Calculated properties

* BaCuGa₃ in I4mm: GGA-PBEsol (remark: without LO-TO splitting) maximum zone-center phonon frequency (no LO-TO splitting) 176 cm⁻¹
* Ba₃RuFe₂O₉ in P3̄m1, neutral iron vacancy, 30-atom supercell, referenced to the pure elements: r²SCAN (remark: doubtful) defect formation energy 4.44 eV